LAK on r²SCAN geometries run on BP (F-43m) with Se on 6.25% of the P sites (2.7×10²¹ cm⁻³), periodic array of neutral dopants, at the undoped r2SCAN lattice, no spin-orbit coupling (remark: not checked against measurements) finished: band velocity relative to the undoped band's (corrected for the array's band folding, at the Fermi surface) = 0.98, spectral weight kept by the unfolded band (at the Fermi surface) = 91 %, share of the band on Se (at the Fermi surface) = 7.1 %, share of the band on the replaced atom before doping (at the Fermi surface) = 4.0 %
HSE06 on r²SCAN geometries run on CdTe (F-43m) with N replacing 6.25% of the Te atoms (9.0×10²⁰ cm⁻³), ordered doping with neutral centers, lattice parameters constrained to undoped r2SCAN+rVV10 values, excluding spin-orbit coupling (remark: not checked against measurements) finished: band velocity relative to the undoped band's (corrected for the array's band folding, at the Fermi surface) = 0.92, spectral weight kept by the unfolded band (at the Fermi surface) = 89 %, share of the band on N (at the Fermi surface) = 2.4 %, share of the band on the replaced atom before doping (at the Fermi surface) = 5.3 %
LAK on r²SCAN geometries run on O-doped GaAlAs2 (P-4m2, 1.56% of As sites substituted, 3.4×10²⁰ cm⁻³), ordered alloy, periodic array of neutral dopants, at the undoped r2SCAN lattice, site symmetry mm2, no spin-orbit coupling (remark: not checked against measurements; another form is close in energy, and other methods may prefer it) finished: band velocity relative to the undoped band's (corrected for the array's band folding, conduction band, at the level that one electron per dopant would reach) = 0.96, spectral weight kept by the unfolded band (conduction band, at the level that one electron per dopant would reach) = 84 %, share of the band on O (conduction band, at the level that one electron per dopant would reach) = 0.5 %, share of the band on the replaced atom before doping (conduction band, at the level that one electron per dopant would reach) = 0.6 %
LAK on r²SCAN geometries run on AlSb (F-43m) with Ge on 1.56% of the Sb sites (2.7×10²⁰ cm⁻³), periodic array of neutral dopants, at the undoped r2SCAN+rVV10 lattice, no spin-orbit coupling (remark: not checked against measurements) finished: band velocity relative to the undoped band's (corrected for the array's band folding, at the Fermi surface) = 0.98, spectral weight kept by the unfolded band (at the Fermi surface) = 97 %, share of the band on Ge (at the Fermi surface) = 2.5 %, share of the band on the replaced atom before doping (at the Fermi surface) = 1.3 %
DFT-r2SCAN run on InAs (F-43m) with Ga replacing 1.56% of the In atoms (2.8×10²⁰ cm⁻³), ordered doping with neutral centers, lattice parameters constrained to undoped r2SCAN+rVV10 values, excluding spin-orbit coupling (remark: not checked against measurements) finished: band velocity relative to the undoped band's (corrected for the array's band folding, conduction band, at the level that one electron per dopant would reach) = 1, spectral weight kept by the unfolded band (conduction band, at the level that one electron per dopant would reach) = 99 %, share of the band on Ga (conduction band, at the level that one electron per dopant would reach) = 1.6 %, share of the band on the replaced atom before doping (conduction band, at the level that one electron per dopant would reach) = 1.0 %
TASK on r²SCAN geometries run on InP (F-43m) with Sb on 6.25% of the P sites (1.2×10²¹ cm⁻³), periodic array of neutral dopants, at the undoped r2SCAN+rVV10 lattice, no spin-orbit coupling (remark: not checked against measurements) finished: band velocity relative to the undoped band's (corrected for the array's band folding, conduction band, at the level that one electron per dopant would reach) = 1.02, spectral weight kept by the unfolded band (conduction band, at the level that one electron per dopant would reach) = 91 %, share of the band on Sb (conduction band, at the level that one electron per dopant would reach) = 1.6 %, share of the band on the replaced atom before doping (conduction band, at the level that one electron per dopant would reach) = 2.9 %
TASK on r²SCAN+rVV10 geometries run on I-doped 2H-MoTe2 (P63/mmc) with 1% of Te sites substituted (2.6×10²⁰ cm⁻³), non-SOC calculation, bulk layered phase, ordered array of charge-neutral dopants, undoped lattice constants from r2SCAN+rVV10 (remark: not checked against measurements) finished: band velocity relative to the undoped band's (corrected for the array's band folding, at the Fermi surface) = 1.02, spectral weight kept by the unfolded band (at the Fermi surface) = 89 %, share of the band on I (at the Fermi surface) = 0.4 %, share of the band on the replaced atom before doping (at the Fermi surface) = 0.2 %
TASK on r²SCAN geometries run on F-43m InP with [Y_In] = 1.2×10²¹ cm⁻³ (6.25% of In sites), ordered doping with neutral centers, lattice parameters constrained to undoped r2SCAN+rVV10 values, excluding spin-orbit coupling (remark: not checked against measurements) finished: band velocity relative to the undoped band's (corrected for the array's band folding, conduction band, at the level that one electron per dopant would reach) = 0.98, spectral weight kept by the unfolded band (conduction band, at the level that one electron per dopant would reach) = 83 %, share of the band on Y (conduction band, at the level that one electron per dopant would reach) = 3.5 %, share of the band on the replaced atom before doping (conduction band, at the level that one electron per dopant would reach) = 3.3 %
LAK on r²SCAN geometries run on Si3Ge (P-4m2) with Pb on 6.25% of the Ge sites (7.5×10²⁰ cm⁻³), ordered alloy, periodic array of neutral dopants, at the undoped r2SCAN lattice, no spin-orbit coupling (remark: not checked against measurements) finished: band velocity relative to the undoped band's (corrected for the array's band folding, conduction band, at the level that one electron per dopant would reach) = 1, spectral weight kept by the unfolded band (conduction band, at the level that one electron per dopant would reach) = 98 %, share of the band on Pb (conduction band, at the level that one electron per dopant would reach) = 2.2 %, share of the band on the replaced atom before doping (conduction band, at the level that one electron per dopant would reach) = 1.6 %
LAK on r²SCAN+rVV10 geometries run on C-doped 2H-MoSe2 (P63/mmc) with 2.08% of Se sites substituted (6.7×10²⁰ cm⁻³), non-SOC calculation, bulk layered phase, ordered array of charge-neutral dopants, undoped lattice constants from r2SCAN+rVV10 (remark: not checked against measurements) finished: band velocity relative to the undoped band's (corrected for the array's band folding, valence band, at the level that one hole per dopant would reach) = 0.73, spectral weight kept by the unfolded band (valence band, at the level that one hole per dopant would reach) = 86 %, share of the band on C (valence band, at the level that one hole per dopant would reach) = 0.9 %, share of the band on the replaced atom before doping (valence band, at the level that one hole per dopant would reach) = 0.5 %
LAK on r²SCAN geometries run on InAs (F-43m) with Hg on 3.12% of the In sites (5.6×10²⁰ cm⁻³), periodic array of neutral dopants, at the undoped r2SCAN+rVV10 lattice, no spin-orbit coupling (remark: not checked against measurements) finished: band velocity relative to the undoped band's (corrected for the array's band folding, at the Fermi surface) = 1, spectral weight kept by the unfolded band (at the Fermi surface) = 85 %, share of the band on Hg (at the Fermi surface) = 5.1 %, share of the band on the replaced atom before doping (at the Fermi surface) = 0.8 %
DFT-r2SCAN run on cadmium-doped InAlP2 (P-4m2) with [Cd_Al] = 1.4×10²¹ cm⁻³ (12.5% of that sublattice), neutral dopants arranged periodically in an ordered alloy, fixed undoped r2SCAN cell, without spin-orbit interaction (remark: not checked against measurements; the band is ill-defined at some k-points; the mass is rough, as the band is strongly mixed) finished: band velocity relative to the undoped band's (corrected for the array's band folding, at the Fermi surface) = 1.03
DFT-r2SCAN run on O-doped InAlP2 (P4̅m2), 1.56% O_P, 3.4×10²⁰ cm⁻³, neutral dopants arranged periodically in an ordered alloy, fixed undoped r2SCAN cell, without spin-orbit interaction (remark: not checked against measurements) finished: band velocity relative to the undoped band's (corrected for the array's band folding, conduction band, at the level that one electron per dopant would reach) = 0.98, spectral weight kept by the unfolded band (conduction band, at the level that one electron per dopant would reach) = 93 %, share of the band on O (conduction band, at the level that one electron per dopant would reach) = 0.5 %, share of the band on the replaced atom before doping (conduction band, at the level that one electron per dopant would reach) = 0.6 %
DFT-r2SCAN run on Sb-substituted In2O3 (Ia-3, 1.56% of In atoms replaced, dopant density 4.8×10²⁰ cm⁻³), dopants: neutral and periodic, site neighbors: 6 O, lattice: undoped r2SCAN, SOC: off (remark: not checked against measurements) finished: band velocity relative to the undoped band's (corrected for the array's band folding, at the Fermi surface) = 1.02, spectral weight kept by the unfolded band (at the Fermi surface) = 93 %, share of the band on Sb (at the Fermi surface) = 2.5 %, share of the band on the replaced atom before doping (at the Fermi surface) = 0.9 %
LAK on r²SCAN geometries run on vanadium-doped β-Ga2O3 (C2/m) at a doping level of 6.3×10²⁰ cm⁻³ (1.67% of the gallium sites), dopants: neutral and periodic, site neighbors: 6 O, lattice: undoped r2SCAN, SOC: off (remark: not checked against measurements) finished: band velocity relative to the undoped band's (corrected for the array's band folding, conduction band, at the level that one electron per dopant would reach) = 0.98, spectral weight kept by the unfolded band (conduction band, at the level that one electron per dopant would reach) = 98 %, share of the band on V (conduction band, at the level that one electron per dopant would reach) = 0.9 %, share of the band on the replaced atom before doping (conduction band, at the level that one electron per dopant would reach) = 0.9 %
HSE06 on r²SCAN geometries run on AlAs (F-43m) with Se on 1.56% of the As sites (3.4×10²⁰ cm⁻³), periodic array of neutral dopants, at the undoped r2SCAN lattice, no spin-orbit coupling (remark: not checked against measurements) finished: band velocity relative to the undoped band's (corrected for the array's band folding, at the Fermi surface) = 1.01, spectral weight kept by the unfolded band (at the Fermi surface) = 96 %, share of the band on Se (at the Fermi surface) = 2.0 %, share of the band on the replaced atom before doping (at the Fermi surface) = 0.6 %
DFT-r2SCAN run on 3C-SiC:S (F-43m, [S] = 1.5×10²¹ cm⁻³, 3.12% of C sites), periodically repeated neutral dopants, lattice constants fixed at the undoped r2SCAN values, no SOC (remark: not checked against measurements; the mass is rough, as the band is strongly mixed) finished: band velocity relative to the undoped band's (corrected for the array's band folding, at the Fermi surface) = 0.99
LAK on r²SCAN geometries run on F-43m ZnTe with [As_Te] = 1.1×10²¹ cm⁻³ (6.25% of Te sites), ordered doping with neutral centers, lattice parameters constrained to undoped r2SCAN+rVV10 values, excluding spin-orbit coupling (remark: not checked against measurements) finished: band velocity relative to the undoped band's (corrected for the array's band folding, at the Fermi surface) = 0.99, spectral weight kept by the unfolded band (at the Fermi surface) = 87 %, share of the band on As (at the Fermi surface) = 9.0 %, share of the band on the replaced atom before doping (at the Fermi surface) = 5.1 %
HSE06 on r²SCAN geometries run on Nb-substituted α-Ga2O3 (R-3c) ([Nb] = 1.3×10²¹ cm⁻³, 3.12% of Ga sites), periodically repeated neutral dopants, lattice constants fixed at the undoped r2SCAN values, no SOC (remark: not checked against measurements) finished: band velocity relative to the undoped band's (corrected for the array's band folding, conduction band, at the level that one electron per dopant would reach) = 0.99, spectral weight kept by the unfolded band (conduction band, at the level that one electron per dopant would reach) = 96 %, share of the band on Nb (conduction band, at the level that one electron per dopant would reach) = 0.8 %, share of the band on the replaced atom before doping (conduction band, at the level that one electron per dopant would reach) = 1.6 %
TASK on r²SCAN+rVV10 geometries run on Te-doped 2H-MoS2 (P63/mmc, 6.25% of S sites substituted, 2.3×10²¹ cm⁻³), non-SOC calculation, bulk layered phase, ordered array of charge-neutral dopants, undoped lattice constants from r2SCAN+rVV10 (remark: not checked against measurements) finished: band velocity relative to the undoped band's (corrected for the array's band folding, conduction band, at the level that one electron per dopant would reach) = 1.14, spectral weight kept by the unfolded band (conduction band, at the level that one electron per dopant would reach) = 87 %, share of the band on Te (conduction band, at the level that one electron per dopant would reach) = 3.2 %, share of the band on the replaced atom before doping (conduction band, at the level that one electron per dopant would reach) = 1.8 %
LAK on r²SCAN geometries run on Tl-substituted In2O3 (Ia-3, 1.56% of In atoms replaced, dopant density 4.8×10²⁰ cm⁻³), charge-neutral periodic doping, site bonded to 6 oxygen atoms, cell fixed to the undoped r2SCAN lattice, dopant site symmetry 2, no spin-orbit interaction (remark: not checked against measurements; another form is close in energy, and other methods may prefer it) finished: band velocity relative to the undoped band's (corrected for the array's band folding, conduction band, at the level that one electron per dopant would reach) = 0.99, spectral weight kept by the unfolded band (conduction band, at the level that one electron per dopant would reach) = 97 %, share of the band on Tl (conduction band, at the level that one electron per dopant would reach) = 3.5 %, share of the band on the replaced atom before doping (conduction band, at the level that one electron per dopant would reach) = 0.9 %
LAK on r²SCAN geometries run on 4H-SiC (P63mc) doped with manganese to 1.3×10²¹ cm⁻³ (2.78% of the silicon sites), ordered array of neutral impurities on quasi-cubic (k) sites, 4 nearest-neighbor C, pure host's r2SCAN lattice, local symmetry 3m, spin-orbit coupling neglected (remark: not checked against measurements; another form is close in energy, and other methods may prefer it) finished: band velocity relative to the undoped band's (corrected for the array's band folding, conduction band, at the level that one electron per dopant would reach) = 0.96, spectral weight kept by the unfolded band (conduction band, at the level that one electron per dopant would reach) = 79 %, share of the band on Mn (conduction band, at the level that one electron per dopant would reach) = 8.9 %, share of the band on the replaced atom before doping (conduction band, at the level that one electron per dopant would reach) = 1.7 %
TASK on r²SCAN geometries run on Ge-doped MgZnO2 (Pmc2₁), 12.5% Ge_Zn, 2.6×10²¹ cm⁻³, ordered alloy, charge-neutral dopants repeated periodically, cell at the pristine-host r2SCAN lattice, dopant site symmetry m (Cs), spin-orbit omitted (remark: not checked against measurements; the host is distorted throughout the cell; another form is close in energy, and other methods may prefer it) finished: band velocity relative to the undoped band's (corrected for the array's band folding, conduction band, at the level that one electron per dopant would reach) = 0.81, spectral weight kept by the unfolded band (conduction band, at the level that one electron per dopant would reach) = 79 %, share of the band on Ge (conduction band, at the level that one electron per dopant would reach) = 6.8 %, share of the band on the replaced atom before doping (conduction band, at the level that one electron per dopant would reach) = 4.3 %
LAK on r²SCAN geometries run on InAs (F-43m) with Ca on 3.12% of the In sites (5.6×10²⁰ cm⁻³), periodic array of neutral dopants, at the undoped r2SCAN+rVV10 lattice, no spin-orbit coupling (remark: not checked against measurements) finished: band velocity relative to the undoped band's (corrected for the array's band folding, at the Fermi surface) = 0.86, spectral weight kept by the unfolded band (at the Fermi surface) = 90 %, share of the band on Ca (at the Fermi surface) = 2.1 %, share of the band on the replaced atom before doping (at the Fermi surface) = 0.8 %